CuPt-ordered InAlP2 (R3m), at 6 GPa by HSE → calculated E_gap 1.91 eV; vs experimental value: Al0.5In0.5P (alloy, F-43m): smallest direct gap = 2.61 eV (film, 6e+17 carriers per cm³, p-type cladding layer in laser structure, photoreflectance)
Ni₂SiO₄ spinel by LDA → calculated E_gap 0.49 eV